Calculated properties

compound	symmetry	case	method	remark	result
Pt7ZnCu	P312	-	WC	-	mean density of states in a window of roughly ±0.4 eV centred on EF 0.863 states/eV per atom
tungsten (W)	Im3̄m	point defect Y_W, 1 of 32 replaced	HSE06	-	mean density of states in a window of roughly ±0.4 eV centred on EF 0.315 states/eV per atom
IrRh	Pmmn	neutral point defect V_Rh, 32-atom supercell	r2SCAN+SOC	-	mean density of states in a window of roughly ±0.4 eV centred on EF 1.059 states/eV per atom
BaAg₂BSe₄	I4̄2m	-	TASK	-	mean density of states in a window of roughly ±0.4 eV centred on EF 0.327 states/eV per atom
YSc₆Se₇S	P1	near configuration	HSE06	-	mean density of states in a window of roughly ±0.4 eV centred on EF 0.339 states/eV per atom
Ga₃Al₂P₃Sb₂	R3m	-	M11-L	-	mean density of states in a window of roughly ±0.4 eV centred on EF 0.030 states/eV per atom
Sc₄BiS₂	P2₁/m	-	HSE06	-	mean density of states in a window of roughly ±0.4 eV centred on EF 0.401 states/eV per atom
ZnIn₅Te₈	C2	neutral point defect V_In (site 2 of 4), 28-atom supercell	BEEF-vdW	-	mean density of states in a window of roughly ±0.4 eV centred on EF 0.297 states/eV per atom
BaZn₃P₃	Pm3̄n	point defect Mg_Zn, 1 of 12 replaced	HSE06	-	mean density of states in a window of roughly ±0.4 eV centred on EF 0.161 states/eV per atom
copper germanium sulfide (Cu₂GeS₃)	Imm2	point defect Bi_S (next to 2 Cu and 2 Ge), 1 of 15 replaced	vdW-DF3-opt1	-	mean density of states in a window of roughly ±0.4 eV centred on EF 0.205 states/eV per atom
rhombohedral antimony	R3̄m	point defect Co_Sb, 1 of 32 replaced	HSE06	-	mean density of states in a window of roughly ±0.4 eV centred on EF 0.246 states/eV per atom
Au₂AgIn₂Sn	P4̄m2	-	optB88-vdW	doubtful	mean density of states in a window of roughly ±0.4 eV centred on EF 0.394 states/eV per atom
Ni₂Ag₂Cu₂Al₉	P3m1	point defect Mg_Cu (site 2 of 2), 1 of 6 replaced	r2SCAN+rVV10	-	mean density of states in a window of roughly ±0.4 eV centred on EF 0.233 states/eV per atom
germanium monosulfide (GeS)	Amm2	neutral point defect Ge_S (4-fold site), 24-atom supercell	r2SCAN	-	mean density of states in a window of roughly ±0.4 eV centred on EF 0.196 states/eV per atom
HfTaSn2S8	C2/m	Bi substituting for Sn, 1 in 4	r2SCAN+SOC	-	mean density of states in a window of roughly ±0.4 eV centred on EF 0.299 states/eV per atom
Nb10Ga3Sn3	P1	neutral Nb vacancy (site 5 of 6), 32-atom cell	optB88-vdW	-	mean density of states in a window of roughly ±0.4 eV centred on EF 0.661 states/eV per atom
Co2PdNiTe6	R3	neutral Co vacancy (next to 1 Pd and 6 Te), 30-atom cell	r2SCAN	doubtful: it relaxed to a cell whose proportions differ from the given one's by over 8%	mean density of states in a window of roughly ±0.4 eV centred on EF 0.589 states/eV per atom
Ge₃Sn₅	I4̄2m	-	rSCAN	-	mean density of states in a window of roughly ±0.4 eV centred on EF 0.052 states/eV per atom
Sc4ZrZn	P4/mmm	Au substituting for Zn, 1 in 4	BEEF-vdW	-	mean density of states in a window of roughly ±0.4 eV centred on EF 1.426 states/eV per atom
TiVInC	P6₃mc	neutral point defect Tiᵢ, 32-atom supercell	r2SCAN	doubtful: a missing or small moment may come from starting with too little spin, or none	mean density of states in a window of roughly ±0.4 eV centred on EF 0.554 states/eV per atom
Fe₂Pt₃Cu	P4/mmm	-	PBEsol	-	mean density of states in a window of roughly ±0.4 eV centred on EF 0.792 states/eV per atom; degree of spin polarisation around EF -19.02 %; maximum local spin moment 2.853 μB
Y5AgCu2	I4/mcm	neutral C interstitial, 32-atom cell	r2SCAN	-	mean density of states in a window of roughly ±0.4 eV centred on EF 1.019 states/eV per atom
TaW2SnS8	Cm	-	HSE06+D3(BJ)	-	mean density of states in a window of roughly ±0.4 eV centred on EF 0.193 states/eV per atom
Ca₂Zn₂In	P4/mbm	-	r2SCAN+D4	-	mean density of states in a window of roughly ±0.4 eV centred on EF 0.544 states/eV per atom
Sc₃ZrPd₁₂	P4/mmm	point defect Ti_Sc (site 2 of 2), 1 of 6 replaced	PBEsol	-	mean density of states in a window of roughly ±0.4 eV centred on EF 0.539 states/eV per atom
MgSc₂Ni	P4/mmm	-	optPBE-vdW	-	mean density of states in a window of roughly ±0.4 eV centred on EF 0.823 states/eV per atom
TiPdZn₂	F4̄3m	neutral point defect Pd_Zn (next to 4 Pd and 4 Zn), 32-atom supercell	PBEsol	-	mean density of states in a window of roughly ±0.4 eV centred on EF 0.555 states/eV per atom
HfV₂SnS₈	Pm	-	BEEF-vdW	doubtful: it relaxed to a cell whose proportions differ from the given one's by over 8%	mean density of states in a window of roughly ±0.4 eV centred on EF 0.427 states/eV per atom; degree of spin polarisation around EF 68.27 %; maximum local spin moment 1.117 μB
Au₅Cu₇	C2/m	neutral point defect Oᵢ, 36-atom supercell	HSE06	-	mean density of states in a window of roughly ±0.4 eV centred on EF 0.207 states/eV per atom
SrPd₂Bi	R3̄m	-	HSE06	doubtful	mean density of states in a window of roughly ±0.4 eV centred on EF 0.365 states/eV per atom
Sn₃Ge₃Si₂	Pm	point defect Sb_Sn (next to 3 Ge and 1 Sn), 1 of 12 replaced	SG4	doubtful	mean density of states in a window of roughly ±0.4 eV centred on EF 0.161 states/eV per atom
Zr2NiAu3Al2	P3m1	neutral Zr vacancy (next to 6 Al, 7 Au and 1 Ni), 32-atom cell	r2SCAN	-	mean density of states in a window of roughly ±0.4 eV centred on EF 0.433 states/eV per atom